Simulation summary

r²SCAN gives Ni3IrSi2 [Pmc21] an absorptive part of the interband relative permittivity at 3 eV of 14 and an absorptive part of the interband relative permittivity at 5 eV of 8.3.

r²SCAN predicts that CaIr2Ga2 [I4/mmm] has an absorptive part of the interband relative permittivity at 0.5 eV of 14, an absorptive part of the interband relative permittivity at 0.75 eV of 14, an absorptive part of the interband relative permittivity at 1 eV of 31, an absorptive part of the interband relative permittivity at 1.25 eV of 49, an absorptive part of the interband relative permittivity at 1.5 eV of 28 and an absorptive part of the interband relative permittivity at 2 eV of 16.

r²SCAN gives Ca2Sc4P3O2 [I4/mmm] an absorptive part of the interband relative permittivity at 3 eV of 4.5 and an absorptive part of the interband relative permittivity at 5 eV of 8.1.

r²SCAN gives Y2HfCu4Ge4 [Immm] an absorptive part of the interband relative permittivity at 0.5 eV of 26, an absorptive part of the interband relative permittivity at 0.75 eV of 29, an absorptive part of the interband relative permittivity at 1 eV of 26, an absorptive part of the interband relative permittivity at 1.25 eV of 26, an absorptive part of the interband relative permittivity at 1.5 eV of 20 and an absorptive part of the interband relative permittivity at 2 eV of 18.

r²SCAN gives Mg2Ag3Au4 [C2/m] an absorptive part of the interband relative permittivity at 0.5 eV of 94, an absorptive part of the interband relative permittivity at 0.75 eV of 77, an absorptive part of the interband relative permittivity at 1 eV of 35, an absorptive part of the interband relative permittivity at 1.25 eV of 17, an absorptive part of the interband relative permittivity at 1.5 eV of 10 and an absorptive part of the interband relative permittivity at 2 eV of 5.3.

r²SCAN predicts that AuSn4 [I41/a] has an absorptive part of the interband relative permittivity at 0.5 eV of 120, an absorptive part of the interband relative permittivity at 0.75 eV of 98, an absorptive part of the interband relative permittivity at 1 eV of 88, an absorptive part of the interband relative permittivity at 1.25 eV of 54, an absorptive part of the interband relative permittivity at 1.5 eV of 42 and an absorptive part of the interband relative permittivity at 2 eV of 25.

r²SCAN predicts that ScFeNiAl [F-43m] has an absorptive part of the interband relative permittivity at 3 eV of 11 and an absorptive part of the interband relative permittivity at 5 eV of 10.

r²SCAN predicts that Zr6RuAl2 [P-62m] has an absorptive part of the interband relative permittivity at 3 eV of 15 and an absorptive part of the interband relative permittivity at 5 eV of 9.8.